First-principles data

Ru (0001), bare, reaction [C2H3O2]* + Ru(acac)3 → acac* + [C2H3O2]Ru(acac)2* (Ru(acac)3 = tris(acetylacetonato)ruthenium) at a full inhibitor layer of acetic acid (bound by AcOH → C2H3O2* + ½ H2; 7.6 per nm²), less one molecule per cell,, supercell area 1.57 nm², p_gas = 10 Pa
functional: transition-state theory on rev-vdW-DF2//r2SCAN+rVV10
remark: not checked against measurements; from a constrained structure, not a true saddle; its electronic state is in doubt; with estimated vibrations
common logarithm of the forward reaction rate coefficient (per second, from the adsorbed state) at 250 °C: -49.0

a-SiO2 with a surface OH coverage of 4.1 per nm², reaction OH* + Si(nBu)(OH)3 → C4H11O3Si* + H2O (Si(nBu)(OH)3 = butyltrihydroxysilane), supercell area 1.45 nm², p_gas = 10 Pa
functional: transition-state theory on optB88-vdW//r2SCAN+rVV10
remark: r2SCAN+rVV10 missed its lab check on sticking probabilities; a higher saddle may lie on the way; one patch of a glass that a learned potential made; the adsorbed and transition states count from slightly different forms of the surface; the reference surface relaxed to a lower form; the slab has a lower form
common logarithm of the forward reaction rate coefficient (per second, from the adsorbed state) at 250 °C: -1.5

bare Mo(110), reaction [C5H7O2]* + MoF6 → F* + [C5H7O2]MoF5* at a full inhibitor layer of acetylacetone (enol) (bound by Hacac → C5H7O2* + ½ H2; 3.3 per nm²), 1.54 nm² cell, gas at 10 Pa
functional: transition-state theory on rev-vdW-DF2//r2SCAN+rVV10
remark: not checked against measurements; each molecule is taken to wait as the bound ion; the adsorbed precursor is ionized, so this holds only at about one per cell; with estimated vibrations
common logarithm of the forward reaction rate coefficient (per second, from the adsorbed state) at 400 °C: -9.8

a-HfO2 with a surface OH coverage of 6.7 per nm², reaction O-H* + Hf(OiPr)4 → O-Hf(OiPr)3* + iPrOH (Hf(OiPr)4 = tetraisopropoxohafnium) at a full inhibitor layer of aniline (bound by aniline + OH* → C6H6N* + H2O; 4.2 per nm²), less one molecule per cell,, supercell area 1.19 nm², p_gas = 10 Pa
functional: transition-state theory on optB88-vdW//r2SCAN+rVV10
remark: not checked against measurements; crowded by its periodic images; from a constrained structure, not a true saddle; one patch of a glass that a learned potential made; the true top may be higher; with estimated vibrations
common logarithm of the forward reaction rate coefficient (per second, from the adsorbed state) at 250 °C: 2.1

amorphous Si3N4 surface with 4.3 NH2 nm⁻² and 4.3 NH nm⁻², reaction Mo(C6H6)2 → Mo(C6H6)* + C6H6 at a full inhibitor layer of acetylacetone (enol) (bound by Hacac + NH2* → C5H7O2* + NH3; 3.4 per nm²), less one molecule per cell,, supercell area 1.16 nm², p_gas = 10 Pa
functional: transition-state theory on rev-vdW-DF2//r2SCAN+rVV10
remark: not checked against measurements; an unconfirmed saddle; an upper limit; its edge-sharing tetrahedra may be unusually reactive; one patch of a glass that a learned potential made; the slab has a lower form; with estimated vibrations
common logarithm of the forward reaction rate coefficient (per second, from the adsorbed state) at 250 °C: -10.4

Pt (111), bare, reaction MoCl5 → MoCl4* + Cl* at a full inhibitor layer of butanethiol (bound by BuSH → C4H9S* + ½ H2; 5.4 per nm²), supercell area 1.67 nm², p_gas = 10 Pa
functional: transition-state theory on optB88-vdW//r2SCAN+rVV10
remark: not checked against measurements; an unconfirmed saddle; each molecule is taken to wait as the bound ion; includes a rearrangement of the surface; the adsorbed precursor is ionized, so this holds only at about one per cell; the inhibitors move aside, over an unknown barrier; with estimated vibrations
common logarithm of the forward reaction rate coefficient (per second, from the adsorbed state) at 400 °C: -8.6

bare TiN(100), reaction SiH3(NSi2H6) → SiH2(NSi2H6)* + H*, 1.16 nm² cell, gas at 10 Pa
functional: transition-state theory on rev-vdW-DF2//r2SCAN+rVV10
remark: this method missed its lab check on sticking probabilities
common logarithm of the forward reaction rate coefficient (per second, from the adsorbed state) at 250 °C: 3.6
log10 γ (γ = reaction probability per collision) at 250 °C: -2.7

Cu (111), bare, reaction [C6H6N]* + TiI4 → I* + [C6H6N]TiI3 at a full inhibitor layer of aniline (bound by aniline → C6H6N* + ½ H2; 5.4 per nm²), less one molecule per cell,, supercell area 1.48 nm², p_gas = 10 Pa
functional: transition-state theory on optB88-vdW//r2SCAN+rVV10
remark: not checked against measurements; a lower path may exist; from a constrained structure, not a true saddle; with estimated vibrations
common logarithm of the forward reaction rate coefficient (per second, from the adsorbed state) at 400 °C: -6.0

W (110), bare, reaction HfCp(OMe)3 → Hf(C5H5)(OMe)2* + OMe* (HfCp(OMe)3 = (cyclopentadienyl)trimethoxohafnium) at a full inhibitor layer of butanethiol (bound by BuSH → C4H9S* + ½ H2; 6.1 per nm²), supercell area 1.48 nm², p_gas = 10 Pa
functional: transition-state theory on rev-vdW-DF2//r2SCAN+rVV10
remark: not checked against measurements; from a constrained structure, not a true saddle; the inhibitors move aside, over an unknown barrier; with estimated vibrations
common logarithm of the forward reaction rate coefficient (per second, from the adsorbed state) at 250 °C: -68.9

Rh (111), bare, reaction [C4H9S]* + MoO2Cl2 → Cl* + [C4H9S]MoO2Cl at a full inhibitor layer of butanethiol (bound by BuSH → C4H9S* + ½ H2; 7.0 per nm²), supercell area 0.99 nm², p_gas = 10 Pa
functional: transition-state theory on optB88-vdW//r2SCAN+rVV10
remark: not checked against measurements; a lower path may exist; an inhibitor lifts off the surface, over an unknown barrier; from a constrained structure, not a true saddle; includes a rearrangement of the surface; its electronic state is in doubt; r2SCAN+rVV10's magnetism here may be an artefact; with estimated vibrations
common logarithm of the forward reaction rate coefficient (per second, from the adsorbed state) at 400 °C: -25.6

Si(100)-(2×1), with one H on each dimer atom, carrying the product of Si-H* + Ru(cymene)(chd) → Si-Ru(cymene)(chd·H)*, reaction Ru(cymene)(chd·H)* + H2 → Ru(chd·H)(H2)* + cymene (with further changes of bonds), 1.18 nm² cell, gas at 10 Pa
functional: transition-state theory on optB88-vdW//r2SCAN+rVV10
remark: not checked against measurements; a lower path may exist; the precursor's own reaction is doubtful; with estimated vibrations
common logarithm of the forward reaction rate coefficient (per second, from the adsorbed state) at 250 °C: 0.6

amorphous WO3 with 4.1 OH per nm² (a model of tungsten's native oxide), carrying the product of O-H* + Mo(NtBu)2(NMe2)2 → O-Mo(NtBu)2(NMe2)* + HNMe2, reaction Mo(NtBu)2(NMe2)* + H2 → MoH(NtBu)(NHtBu)(NMe2)*, 1.46 nm² cell, gas at 10 Pa
functional: transition-state theory on optB88-vdW//r2SCAN+rVV10
remark: not checked against measurements; one patch of a glass that a learned potential made; the precursor's own reaction is doubtful; with estimated vibrations
common logarithm of the forward reaction rate coefficient (per second, from the adsorbed state) at 250 °C: -5.2

a-Al2O3 with a surface OH coverage of 7.2 per nm², reaction Si3H8 → SiH(SiH3)2* + H* (with one of the surface's OH pulled off it and onto the Si in the product's settled form, so that the unit has no bond to the surface), supercell area 1.11 nm², p_gas = 10 Pa
functional: transition-state theory on HSE06-D3(BJ)//r2SCAN+rVV10
remark: r2SCAN+rVV10 missed its lab check on sticking probabilities; a higher saddle may lie on the way; includes a surface proton's move; one patch of a glass that a learned potential made; the slab has a lower form; with estimated vibrations
common logarithm of the forward reaction rate coefficient (per second, from the adsorbed state) at 250 °C: -3.2

H/4H-SiC(0001) (one H on every first-layer Si), reaction Si-H* + Hf(OtBu)4 → Si-OtBu* + HfH(OtBu)3 (Hf(OtBu)4 = tetrakis(tert-butoxo)hafnium), supercell area 1.56 nm², p_gas = 10 Pa
functional: transition-state theory on ωB97M-V//r2SCAN+rVV10
remark: r2SCAN+rVV10 missed its lab check on sticking probabilities; a lower path may exist; on the hexagonally stacked one of this polytype's two terraces; with estimated vibrations
common logarithm of the forward reaction rate coefficient (per second, from the adsorbed state) at 250 °C: -18.8

Si0.5Ge0.5(100)-(2×1) slab with one H adsorbed on each atom of the surface dimers, reaction MoO2Cl2 → MoO2Cl2* (in which the surface's Ge-Si bond parts), supercell area 1.22 nm², p_gas = 10 Pa
functional: transition-state theory on HSE06-D3(BJ)//r2SCAN+rVV10
remark: r2SCAN+rVV10 missed its lab check on sticking probabilities; a spin crossing wasn't calculated; one random arrangement of the alloy; with estimated vibrations
common logarithm of the forward reaction rate coefficient (per second, from the adsorbed state) at 250 °C: 3.0